Relaxed structures from a DFT study of SiHCl3 adsorbed on Si-terminated NbSi2(10-12) precovered with 7.8 CH3 per nm²

They can include metastable forms and reference structures, such as a clean host or a free molecule. Learned potentials proposed many of the starting structures, and made any amorphous part.

A slab (C12Cl3H37Nb27Si61), relaxed in rev-vdW-DF2 with the first 45 atoms held:
140
Lattice="14.3393 0 0 -4.658 10.7008 0 0 0 25" pbc="T T F"
Si 10.837 1.617 6
Si 6.56 2.243 6.037
Si -0.275 5.184 6
Si 9.787 5.81 6.037
Si 2.952 8.751 6
Si -1.325 9.377 6.037
Si 13.782 0.504 6.487
Si 2.67 4.071 6.487
Si 5.897 7.638 6.487
Nb 8.364 0.541 6.881
Si 4.105 1.081 6.863
Nb 11.592 4.108 6.881
Si 7.332 4.648 6.863
Nb 0.479 7.674 6.881
Si 10.559 8.215 6.863
Nb 0.284 2.986 7.313
Nb 3.511 6.553 7.313
Nb 6.738 10.12 7.313
Nb 1.702 0.082 7.744
Nb 4.929 3.648 7.744
Nb 8.156 7.215 7.744
Si 9.119 3.031 7.763
Si -1.993 6.598 7.763
Si 1.234 10.165 7.763
Si 12.238 1.901 8.138
Si 1.126 5.468 8.138
Si 4.353 9.035 8.138
Si 6.803 2.023 8.588
Si 2.526 2.649 8.626
Si 10.03 5.59 8.588
Si 5.753 6.216 8.626
Si -1.082 9.157 8.588
Si 8.981 9.783 8.626
Si 9.748 0.911 9.076
Si -1.364 4.478 9.076
Si 1.863 8.045 9.076
Nb 4.331 0.947 9.47
Si 0.071 1.487 9.451
Nb 7.558 4.514 9.47
Si 3.298 5.054 9.451
Nb 10.785 8.081 9.47
Si 6.525 8.621 9.451
Nb 10.589 3.393 9.901
Nb -0.523 6.96 9.901
Nb 2.704 10.526 9.901
Nb 12.002 0.479 10.282
Si 5.063 3.443 10.329
Si 8.325 7.007 10.32
Nb 4.131 7.641 10.285
Si -2.796 10.589 10.331
Nb 0.912 4.068 10.402
Si 8.2 2.295 10.683
Si 11.425 5.867 10.672
Si 0.33 9.412 10.713
Si 1.745 6.668 11.099
Si 4.953 10.206 11.128
Si 5.967 6.009 11.219
Si 12.848 3.034 11.276
Si 9.186 9.558 11.283
Si 2.666 2.471 11.45
Si 5.659 1.359 11.796
Si 8.916 4.903 11.786
Si -2.191 8.486 11.788
Nb 0.257 1.268 12.008
Nb 3.571 5.022 11.959
Si -0.769 5.441 12.04
Nb 6.735 8.527 11.973
Si 10.384 1.889 12.128
Si 2.543 8.993 12.117
Nb 3.351 0.167 12.416
Nb 6.579 3.785 12.381
Nb 9.82 7.308 12.427
Nb 7.957 0.803 12.767
Nb 11.173 4.43 12.789
Nb 0.178 7.881 12.84
Si 12.043 0.301 12.915
Si 4.447 7.582 12.851
Si 1.288 4.998 13.229
Si 7.414 6.322 13.178
Si 4.235 2.869 13.319
Si -2.2 6.695 13.524
Si -3.597 9.952 13.453
Si 1.039 10.269 13.541
Si 8.88 3.078 13.602
Si 5.235 9.954 13.757
Si 2.455 6.997 13.976
H -1.488 4.012 14.18
Si 13.523 1.605 14.344
H 9.44 7.706 14.44
H 11.402 2.875 14.452
H 6.354 4.288 14.542
H 3.284 0.461 14.589
C 9.721 8.792 14.639
C 12.435 3.146 14.745
C 6.663 5.372 14.672
H 7.682 0.845 14.849
H 8.739 9.253 14.824
C -2.256 10.509 14.813
H 0.969 3.163 14.884
C 6.717 0.248 15.023
C 1.003 4.26 14.98
H 5.739 5.883 14.981
H -0.3 7.929 14.953
C -1.212 7.252 15.066
C 4.005 2.794 15.228
H 1.772 0.467 15.428
H -1.859 9.701 15.434
H 2.997 2.472 15.52
C 9.187 3.44 15.475
H 0.095 4.602 15.489
H 7.379 5.355 15.505
H 4.169 3.807 15.627
H 1.869 4.516 15.602
H -0.846 6.367 15.604
H 10.275 8.704 15.586
C 5.545 9.66 15.63
H 2.4 10.094 15.625
H 6.13 0.924 15.657
H 4.724 2.122 15.715
H 9.646 4.418 15.696
H -1.865 7.822 15.742
H 12.411 3.451 15.803
H 6.287 8.864 15.799
H 9.841 2.653 15.881
C 2.777 6.948 15.864
H 8.225 3.378 16.007
C 13.651 0.949 16.145
H 3.555 6.218 16.136
H 5.927 10.595 16.073
H 3.121 7.938 16.202
H 4.619 9.396 16.162
H 14.171 0 16.302
H 1.858 6.698 16.416
H 12.642 0.863 16.581
H 0.397 9.261 16.595
H -0.156 1.725 16.722
Si 0.304 9.415 18.058
Cl 3.621 0.196 18.497
Cl 2.142 9.907 18.811
Cl -0.324 7.65 18.883

A slab (C12Cl3H37Nb27Si61), relaxed in rev-vdW-DF2 with the first 45 atoms held:
140
Lattice="14.3393 0 0 -4.658 10.7008 0 0 0 25" pbc="T T F"
Si 10.837 1.617 6
Si 6.56 2.243 6.037
Si -0.275 5.184 6
Si 9.787 5.81 6.037
Si 2.952 8.751 6
Si -1.325 9.377 6.037
Si 13.782 0.504 6.487
Si 2.67 4.071 6.487
Si 5.897 7.638 6.487
Nb 8.364 0.541 6.881
Si 4.105 1.081 6.863
Nb 11.592 4.108 6.881
Si 7.332 4.648 6.863
Nb 0.479 7.674 6.881
Si 10.559 8.215 6.863
Nb 0.284 2.986 7.313
Nb 3.511 6.553 7.313
Nb 6.738 10.12 7.313
Nb 1.702 0.082 7.744
Nb 4.929 3.648 7.744
Nb 8.156 7.215 7.744
Si 9.119 3.031 7.763
Si -1.993 6.598 7.763
Si 1.234 10.165 7.763
Si 12.238 1.901 8.138
Si 1.126 5.468 8.138
Si 4.353 9.035 8.138
Si 6.803 2.023 8.588
Si 2.526 2.649 8.626
Si 10.03 5.59 8.588
Si 5.753 6.216 8.626
Si -1.082 9.157 8.588
Si 8.981 9.783 8.626
Si 9.748 0.911 9.076
Si -1.364 4.478 9.076
Si 1.863 8.045 9.076
Nb 4.331 0.947 9.47
Si 0.071 1.487 9.451
Nb 7.558 4.514 9.47
Si 3.298 5.054 9.451
Nb 10.785 8.081 9.47
Si 6.525 8.621 9.451
Nb 10.589 3.393 9.901
Nb -0.523 6.96 9.901
Nb 2.704 10.526 9.901
Nb 12.002 0.479 10.282
Si 5.063 3.443 10.329
Si 8.325 7.008 10.32
Nb 4.131 7.641 10.285
Si -2.796 10.589 10.332
Nb 0.912 4.068 10.402
Si 8.2 2.294 10.683
Si 11.425 5.867 10.672
Si 0.33 9.412 10.713
Si 1.746 6.668 11.099
Si 4.953 10.206 11.128
Si 5.967 6.009 11.219
Si 12.848 3.034 11.277
Si 9.186 9.558 11.283
Si 2.666 2.471 11.45
Si 5.66 1.359 11.796
Si 8.915 4.903 11.786
Si -2.191 8.486 11.789
Nb 0.256 1.268 12.008
Nb 3.572 5.023 11.957
Si -0.768 5.44 12.04
Nb 6.734 8.527 11.973
Si 10.384 1.89 12.128
Si 2.543 8.993 12.118
Nb 3.35 0.168 12.417
Nb 6.579 3.786 12.38
Nb 9.82 7.308 12.427
Nb 7.957 0.803 12.768
Nb 11.172 4.43 12.789
Nb 0.178 7.881 12.84
Si 12.042 0.3 12.916
Si 4.446 7.581 12.851
Si 1.289 4.996 13.228
Si 7.414 6.323 13.178
Si 4.235 2.869 13.316
Si -2.2 6.695 13.524
Si -3.598 9.953 13.454
Si 1.038 10.269 13.541
Si 8.88 3.078 13.603
Si 5.233 9.952 13.757
Si 2.454 6.996 13.976
H -1.488 4.013 14.18
Si 13.522 1.606 14.344
H 9.44 7.706 14.44
H 11.402 2.876 14.452
H 6.353 4.289 14.542
H 3.287 0.457 14.594
C 9.721 8.793 14.639
C 12.435 3.147 14.745
C 6.662 5.373 14.672
H 8.739 9.253 14.825
C -2.257 10.509 14.816
H 7.679 0.843 14.853
H 0.983 3.155 14.88
C 6.713 0.247 15.025
C 1.009 4.253 14.978
H 5.739 5.885 14.982
H -0.297 7.925 14.953
C -1.209 7.248 15.066
C 4.016 2.809 15.226
H 1.771 0.468 15.43
H -1.865 9.697 15.435
H 3.026 2.449 15.534
C 9.187 3.441 15.476
H 0.098 4.587 15.488
H 7.378 5.356 15.505
H 4.142 3.833 15.61
H 1.872 4.514 15.601
H -0.843 6.362 15.601
H 10.275 8.703 15.586
C 5.544 9.656 15.63
H 2.393 10.093 15.629
H 6.123 0.924 15.656
H 4.769 2.176 15.714
H 9.646 4.419 15.695
H -1.861 7.817 15.744
H 12.411 3.453 15.803
H 6.287 8.86 15.797
H 9.841 2.655 15.882
C 2.769 6.95 15.865
H 8.225 3.38 16.007
C 13.648 0.95 16.145
H 3.545 6.219 16.142
H 5.925 10.589 16.076
H 3.113 7.939 16.203
H 4.619 9.39 16.162
H 9.508 10.699 16.303
H 1.847 6.704 16.414
H 12.64 0.867 16.582
H 0.32 9.33 16.593
H -0.156 1.724 16.722
Si 0.233 9.541 18.05
Cl 3.797 0.525 18.429
Cl 2.115 9.758 18.82
Cl -0.68 7.922 18.908

A slab (C12Cl3H37Nb27Si61), relaxed in rev-vdW-DF2 with the first 45 atoms held:
140
Lattice="14.3393 0 0 -4.658 10.7008 0 0 0 25" pbc="T T F"
Si 10.837 1.617 6
Si 6.56 2.243 6.037
Si -0.275 5.184 6
Si 9.787 5.81 6.037
Si 2.952 8.751 6
Si -1.325 9.377 6.037
Si 13.782 0.504 6.487
Si 2.67 4.071 6.487
Si 5.897 7.638 6.487
Nb 8.364 0.541 6.881
Si 4.105 1.081 6.863
Nb 11.592 4.108 6.881
Si 7.332 4.648 6.863
Nb 0.479 7.674 6.881
Si 10.559 8.215 6.863
Nb 0.284 2.986 7.313
Nb 3.511 6.553 7.313
Nb 6.738 10.12 7.313
Nb 1.702 0.082 7.744
Nb 4.929 3.648 7.744
Nb 8.156 7.215 7.744
Si 9.119 3.031 7.763
Si -1.993 6.598 7.763
Si 1.234 10.165 7.763
Si 12.238 1.901 8.138
Si 1.126 5.468 8.138
Si 4.353 9.035 8.138
Si 6.803 2.023 8.588
Si 2.526 2.649 8.626
Si 10.03 5.59 8.588
Si 5.753 6.216 8.626
Si -1.082 9.157 8.588
Si 8.981 9.783 8.626
Si 9.748 0.911 9.076
Si -1.364 4.478 9.076
Si 1.863 8.045 9.076
Nb 4.331 0.947 9.47
Si 0.071 1.487 9.451
Nb 7.558 4.514 9.47
Si 3.298 5.054 9.451
Nb 10.785 8.081 9.47
Si 6.525 8.621 9.451
Nb 10.589 3.393 9.901
Nb -0.523 6.96 9.901
Nb 2.704 10.526 9.901
Nb 12.009 0.487 10.293
Si 5.057 3.434 10.335
Si 8.321 6.998 10.318
Nb 4.133 7.644 10.283
Si -2.773 10.598 10.345
Nb 0.913 4.066 10.405
Si 8.194 2.293 10.685
Si 11.423 5.864 10.677
Si 0.327 9.419 10.714
Si 1.748 6.671 11.097
Si 4.953 10.209 11.131
Si 5.967 6.011 11.22
Si 9.161 9.541 11.242
Si 12.834 3.055 11.282
Si 2.667 2.461 11.48
Si 5.625 1.36 11.843
Si 8.916 4.896 11.79
Si -2.161 8.467 11.774
Nb 0.232 1.302 11.988
Nb 3.57 5.024 11.954
Si -0.77 5.438 12.044
Nb 6.735 8.531 11.975
Si 10.38 1.895 12.134
Si 2.547 8.995 12.121
Nb 6.581 3.788 12.38
Nb 9.821 7.311 12.418
Nb 3.312 0.152 12.551
Nb 7.952 0.8 12.768
Nb 11.168 4.442 12.808
Si 4.453 7.58 12.846
Nb 0.179 7.88 12.833
Si 12.05 0.322 12.929
Si 1.292 4.983 13.231
Si 7.425 6.331 13.178
Si -3.736 9.837 13.174
Si 4.238 2.9 13.353
Si -2.181 6.711 13.537
Si 1.033 10.255 13.547
Si 8.87 3.068 13.607
Si 5.247 9.972 13.765
Si 2.457 6.996 13.961
Si 13.563 1.644 14.342
H -1.523 4.035 14.252
H 11.397 2.854 14.465
H 6.365 4.297 14.527
H 9.552 7.743 14.498
C 9.837 8.839 14.628
C 6.68 5.377 14.664
C 12.42 3.136 14.781
C 3.011 0.146 14.885
H 7.637 0.803 14.886
H 1.037 3.17 14.93
H -0.225 7.969 14.913
H 8.889 9.307 14.93
C 1.011 4.27 14.993
H 5.763 5.89 14.987
C -1.171 7.338 15.046
C 6.66 0.232 15.051
H 2.23 0.888 15.111
C 4.126 3.028 15.266
H -1.985 9.893 15.314
H 3.902 0.428 15.463
C 9.177 3.421 15.48
H 4.169 4.1 15.509
H 0.078 4.582 15.477
H 7.398 5.347 15.494
H -3.808 8.825 15.482
H 6.046 0.929 15.635
H 1.85 4.584 15.624
H -0.846 6.477 15.649
C 5.577 9.672 15.633
H 3.209 2.608 15.691
H 9.653 4.391 15.695
H -1.784 8 15.673
H 2.3 10.091 15.692
H 4.984 2.545 15.757
H 12.373 3.406 15.848
C 2.774 6.991 15.848
H 6.314 8.868 15.79
H 9.818 2.627 15.889
H 8.213 3.381 16.011
C 13.832 0.948 16.108
H 3.538 6.256 16.146
H 5.976 10.602 16.071
H 0.3 0.213 16.197
H 3.135 7.985 16.15
H 4.656 9.418 16.178
H 10.654 6.346 16.322
H 1.849 6.782 16.406
H 12.909 0.516 16.527
H -0.237 1.812 16.738
Si 10.223 6.679 17.697
Cl 8.222 7.107 17.7
Cl -3.08 8.313 18.366
Cl 10.593 5.084 18.921
